Simulation summary

Calculations on titanium aluminum carbide 312 MAX phase with r²SCAN yield a density of states within about 0.4 eV of the Fermi level of 0.289 states/eV per atom.

Calculations on Mo2Se2Te6WZr in Pm (at a pressure of 8 GPa) with DFT-LDA yield a density of states within about 0.4 eV of the Fermi level of 0.419 states/eV per atom.